DFT results

| formula | symmetry | theory | energy of mixing from InAs and InSb in the F-43m structure [meV/atom] |
|---|---|---|---|
| ordered InSb0.75As0.25 | P-43m | GGA-PBEsol | 14.69 |